DFT (PBEsol) predicts that Zr2TiMoZn2 in Cmmm has a mean density of states in a window of roughly ±0.4 eV centred on E_F of 0.829 states/eV per atom, a shear modulus (VRH average) of 49.43 GPa, a polycrystalline Young's modulus (Hill) of 131.7 GPa, an ω_max(Γ) of the simulation cell of 268.3 cm^-1, an energy relative to the composition-weighted average of Ti3MoZn2 and Zr3MoZn2 in their Cmmm forms of -0.120 meV/atom and a ν_VRH of 0.332.
rVV10 predicts that Al substituting for Sn (4-fold site) in SnS in Amm2 (8.33% Al) has a mean density of states in a window of roughly ±0.4 eV centred on E_F of 0.192 states/eV per atom.
OFR2 gives F substituting for C (site 2 of 2) in Ta4AlC3 in P63/mmc (4.17% F) a mean density of states in a window of roughly ±0.4 eV centred on E_F of 0.314 states/eV per atom.
DFT-LDA predicts that a neutral C interstitial in MgSc2Ge2 in P4/mbm (30-atom cell) has a mean density of states in a window of roughly ±0.4 eV centred on E_F of 0.376 states/eV per atom.
r2SCAN meta-GGA gives a neutral vacancy on the Si sublattice (V_Si) (site 2 of 8) in GeSi8C in Imm2 (50-atom cell) a mean density of states in a window of roughly ±0.4 eV centred on E_F of 0.043 states/eV per atom.
OFR2 predicts that ZnRhZrMg in F-43m has a mean density of states in a window of roughly ±0.4 eV centred on E_F of 0.638 states/eV per atom.
WC gives VRuRh4 in P2/m a mean density of states in a window of roughly ±0.4 eV centred on E_F of 1.037 states/eV per atom.
TASK gives a neutral Al-on-Cu antisite (Al_Cu) in Al4CuTi in I4/mmm (24-atom cell) a mean density of states in a window of roughly ±0.4 eV centred on E_F of 0.600 states/eV per atom.
DFT (PBEsol) predicts that Er4Co4B3C in Fmmm has a mean density of states in a window of roughly ±0.4 eV centred on E_F of 1.965 states/eV per atom, a spin polarization ratio near the Fermi energy of -65.82 % and a largest local spin magnetic moment μ_spin of 2.663 μ_B.
HLE17 predicts that GaMo2C in R3m has a mean density of states in a window of roughly ±0.4 eV centred on E_F of 0.578 states/eV per atom.
BEEF-vdW gives Sn6MgCa in P4/mmm a mean density of states in a window of roughly ±0.4 eV centred on E_F of 0.467 states/eV per atom.
DFT (PBEsol) gives Cu2Ni3Ir in P-3m1 a mean density of states in a window of roughly ±0.4 eV centred on E_F of 1.285 states/eV per atom and a spin polarization ratio near the Fermi energy of -15.69 %.